Simulation summary

compound & symmetry & theory & remark & result \\
\hline
TiSnS2 & R-3m & r2SCAN & - & sulfur electric field gradient (V_zz) 3.70 ×10²¹ V/m²; S quadrupolar asymmetry parameter η_Q 0.00; size of the S NMR quadrupolar coupling C_Q 6.21 MHz; position of the highest-frequency peak in the sulfur NQR spectrum 3.11 MHz \\
ordered NbSe0.5S1.5 & P3m1, No. 156 & r2SCAN+rVV10 & - & (ρλ)_max (worst transport axis) 70.6 ×10⁻¹⁶ Ω m²; degree of transport spin polarisation 28 % \\
SrCo(PO4)2 & R-3 & r2SCAN+U & - & formation energy -2.3 eV/atom \\
Cs8AuCl3 & C2/m, No. 12 & r2SCAN+rVV10 & - & cesium 5p occupation number per atom 6.0; occupied Cs 5p band centre relative to E_F -11.08 eV; gold 5d occupation number per atom 9.9; occupied Au 5d band centre relative to E_F -4.53 eV; chlorine 3p occupation number per atom 5.8; occupied Cl 3p band centre relative to E_F -5.41 eV \\
La4ZnAl2 & R-3m, No. 166 & r2SCAN & - & formation energy -0.3 eV/atom \\
LaCo9Si4 & I4/mcm, No. 140 & r2SCAN & - & average net Bader charge per La atom 1.58 e; average net Bader charge per Co atom -0.22 e; average net Bader charge per Si atom 0.10 e \\
Ba4Au & Pm-3m, No. 221 & r2SCAN & - & mean imaginary part of the interband dielectric function from 800 to 2500 nm 26 \\
V2CTe2 & P-3m1, No. 164 & r2SCAN+rVV10 & - & tellurium 5p occupation number per atom 4.2; occupied Te 5p band centre relative to E_F -3.55 eV \\
Mg5Au3Zn & P63/mcm, No. 193 & r2SCAN & - & average net Bader charge per Mg atom 1.57 e; average net Bader charge per Au atom -2.49 e; average net Bader charge per Zn atom -0.36 e \\
TiRhCuZn & I-4m2, No. 119 & r2SCAN & - & mean atomic volume 14 Å³/atom \\
YZn2Sn2 & Cmcm, No. 63 & r2SCAN & - & imaginary part of the interband dielectric function at 0.5 eV 80; imaginary part of the interband dielectric function at 0.75 eV 54; imaginary part of the interband dielectric function at 1 eV 42; imaginary part of the interband dielectric function at 1.25 eV 43; imaginary part of the interband dielectric function at 1.5 eV 39; imaginary part of the interband dielectric function at 2 eV 29 \\
CaCo6As4 & P-6m2, No. 187 & r2SCAN & - & average net Bader charge per Ca atom 1.33 e; average net Bader charge per Co atom 0.13 e; average net Bader charge per As atom -0.53 e \\
Y8BTe3Se3 & R-3m, No. 166 & r2SCAN+rVV10 & - & CIELAB lightness L* 62; CIELAB a* (+ red, − green) 4; colour coordinate b* 7; C* value in CIELAB color space 8 \\
MgZrPd6 & P4/mmm, No. 123 & r2SCAN & - & absorption cross section per unit volume of a small sphere in water from 400 to 700 nm 11 μm²/μm³; absorption cross section per unit volume of a small sphere in water from 700 to 1350 nm 4.9 μm²/μm³ \\
CaCu2O3 & Cmmm, No. 65 & r2SCAN & - & mean atomic volume 12 Å³/atom \\
Ca2Ni3CuSn4 & P-4m2, No. 115 & r2SCAN & - & theoretical bandgap 0.0 eV \\
Sr3Ce2UN6 & C2/m, No. 12 & r2SCAN & - & ħω_p 0.55 eV; root mean square (RMS) electron velocity on the Fermi surface 0.52 ×10⁵ m/s; bulk resistivity × electron mean free path 95.2 ×10⁻¹⁶ Ω m²; smallest principal plasma frequency 0.52 eV; ω_p,max 0.58 eV; electrical resistivity times electron mean free path (ρ·λ) for transport along the best axis 88.0 ×10⁻¹⁶ Ω m² \\
AgSb5O13 & Cmcm, No. 63 & r2SCAN & - & oxygen 2p occupation number per atom 5.0; mean energy of the filled oxygen 2p states measured from the valence band edge -3.27 eV \\
K3YSc2S6 & C2/m, No. 12 & r2SCAN & - & VB1–VB2 splitting 0.00 eV \\
SrPd3Rh4O12 & Im-3, No. 204 & HSE06 & - & theoretical bandgap 0.0 eV \\
Mg2MnPt9 & P4/mmm & r2SCAN & metallic, and in good metals electrons carry most of the heat & K/μ 2.43; longitudinal sound velocity v_L 4.39 km s⁻¹; S-wave velocity V_S 2.26 km s⁻¹; mean acoustic wave velocity 2.53 km s⁻¹; Debye temperature θ_D 305 K; glass limit of κ_lat 0.81 W/(m K) \\
Sr3Ni4Sb4 & I-43m & r2SCAN & - & CIELAB lightness L* 71; CIELAB a* (+ red, − green) -3; colour coordinate b* 6; C* value in CIELAB color space 7 \\
Ca2Co2As2N & C2/m, No. 12 & r2SCAN & - & average QTAIM atomic volume of Ca 13.1 Å^3; average QTAIM atomic volume of Co 12.6 Å^3; average QTAIM atomic volume of As 26.3 Å^3; average QTAIM atomic volume of N 14.1 Å^3 \\
Y2CoSn6 & Cmmm, No. 65 & r2SCAN & - & theoretical bandgap 0.0 eV \\